According to BEEF-vdW, rhombohedral indium metal [R-3m, rhombohedral] (remark: doubtful: it includes the strain energy of another functional's geometry) has a ΔE relative to I4/mmm of 6.53 meV/atom.